First-principles data

crystal, symmetry, functional, remark, Fr2BaSrF6–Cs2BaSrF6 mixing energy (Fm-3m endmembers as reference) [meV per atom]
FrCsBaSrF6, F-43m, r²SCAN, doubtful: the cell and its end members may not have kept one structure, 0.104